Calculated properties

With RPBE, we obtain for the Ni_Si substitutional defect at the (111) twin boundary of MnP-type NiSi (0.88 solute atoms/nm²) (remark: not checked against measurements) a segregation energy from the same sort of site in bulk NiSi (negative if bound) at the most stable site of -0.89 eV.

With ωB97M(2)//PBE0-D3(BJ), we obtain for the gas-phase reaction Ge2H6 + NH3 → GeH2(GeH3)(NH2) + H2 (remark: not checked against measurements) a ΔH_298K for the reaction of 20.0 kJ mol⁻¹.

With rev-vdW-DF2//r2SCAN+rVV10, we obtain for 1-hexene adsorbed on SiOCH model surface of methylated a-SiO₂ (2.8 Si-CH₃/nm², 1.4 OH/nm²) (supercell area of 1.45 nm²) (remark: not checked against measurements; one patch of a glass that a learned potential made; the slab may have a lower form) a molecular adsorption energy, E(surface + molecule) − E(surface) − E(molecule) of -0.63 eV.

Calculations on tricarbonyl(trimethylenemethane)ruthenium adsorbed on a full inhibitor layer of acetylacetone (enol) (bound by Hacac → C5H7O2* + H*; 2.6 per nm²), less one molecule per cell, on bare C54 TiSi₂(001) surface (supercell area of 1.57 nm²) with r2SCAN+rVV10 (remark: not checked against measurements; the slab has a lower form) yield a molecular adsorption energy, E(surface + molecule) − E(surface) − E(molecule) of -1.55 eV.

With B2GP-PLYP-D3(BJ)//ωB97X-D3(BJ), we obtain for the gas-phase dissociative electron attachment e⁻ + GaMe2(NiPr2) → GaMe2⁻ + NiPr2 (remark: not checked against measurements) a thermodynamic threshold energy at 0 K of 2.50 eV.

Calculations on an O atom (neighbours Ga at 1.95 Å (which has 4 O), Zn at 2.11 Å (4 O), Zn at 2.17 Å (5 O), In at 2.20 Å (5 O); 2.24 Å from the defect) at an O vacancy (charge +2; the missing O was bonded to 1 In, 1 Ga and 2 Zn; nearest metals Zn at 1.9 Å, Ga at 2.4 Å, Zn at 2.5 Å, In at 2.6 Å and Ga at 3.4 Å) in amorphous InGaZnO4 with DFT-r2SCAN (remark: such values missed their lab check; a learned potential made the glass; includes a lasting rearrangement of the glass) yield an electric quadrupole coupling constant C_Q of the O-17 nucleus of -2.98 MHz and an asymmetry parameter η of the electric field gradient tensor of 0.53.

With B3LYP-D4/C-PCM, we obtain for the transition state in the aqueous oxidation of the Si-H bond of Si-H at a corner of a ten-atom cage cut from silicon and capped with H, as on a (111) face (a cluster model of silicon) by peracetic acid (3 further explicit waters, etchant at 1 mol/L, one-step oxidation; at this point: Si-O forms, H-O forms, Si-H breaks, O-O breaks and 4 H transfers) a Si(central)–H(leaving) bond length of 1.592 Å, a magnitude of the imaginary wavenumber of 780 cm-1, a bond-forming Si–O distance of 2.947 Å and an entering group–reaction centre–leaving group angle of 5 deg.

With r2SCAN+rVV10, we obtain for monoclinic (P21/c) Hf₀.₅Zr₀.₅O₂ with La on 6.25% and Ti on 3.12% of cation sites and compensating vacancies on 1.56% of O sites (relaxed lattice parameters and positions (zero stress), one Zr₁₅Hf₁₄La₂TiO₆₃ SQS, no configurational averaging) a beta angle of the monoclinic unit cell of 98.6 deg and a cell volume normalized per cation site of 35.23 Å^3.

With r2SCAN + Landauer transport, we obtain for the asymmetric 52.2° grain boundary (5 -11 3)/(-5 -9 7) (Σ31) in fcc Ir (remark: this method missed its lab check) a RA of 0.584 fΩ m², a 1 − T̄ for electrons incident from the (5 -11 3) grain (T̄ = mean transmission probability) of 54.7 %, a 1 − T̄ for electrons incident from the (-5 -9 7) grain (T̄ = mean transmission probability) of 52.7 % and an area-normalised Landauer conductance, G/A of 0.9194 ×10¹⁵ S/m².

With transition-state theory on ωB97M-V//r2SCAN+rVV10, we obtain for the reaction [C4H9S]* + Hf(NEtMe)4 → NEtMe* + [C4H9S]Hf(NEtMe)3 (Hf(NEtMe)4 = tetrakis(ethylmethylamido)hafnium) at a full inhibitor layer of butanethiol (bound by BuSH + OH* → C4H9S* + H2O; 3.3 per nm²) on amorphous HfO2 with 6.7 OH per nm² (1.19 nm² cell, gas at 10 Pa) (remark: not checked against measurements; from a constrained structure, not a true saddle; one patch of a glass that a learned potential made; with estimated vibrations) a log10 of the net rate per site in s⁻¹ at 150 °C, ignoring competing reactions of -6.3, a log10 of the net rate per site in s⁻¹ at 250 °C, ignoring competing reactions of -6.5 and a log10 of the net rate per site in s⁻¹ at 350 °C, ignoring competing reactions of -6.6.

Calculations on BH₃ adsorbed on the Ru (10-15) facet with r2SCAN+rVV10//rev-vdW-DF2 (remark: the same calculation in rev-vdW-DF2 missed its lab check) yield an E_ads (negative if bound) of -3.20 eV.

Calculations on the homogeneous gas reaction in which B(CH₃)₃ and AlH₃ swap ligands to yield BH(CH₃)₂ and AlH₂(CH₃) with ωB97M-V//ωB97X-D3(BJ) (remark: not checked against measurements) yield a 298 K reaction enthalpy of 7.9 kJ mol⁻¹, a reaction free energy ΔG at 100 °C and 1 bar of -4.6 kJ mol⁻¹, a reaction free energy ΔG at 200 °C and 1 bar of -8.2 kJ mol⁻¹, a reaction free energy ΔG at 300 °C and 1 bar of -11.9 kJ mol⁻¹ and a reaction free energy ΔG at 400 °C and 1 bar of -15.6 kJ mol⁻¹.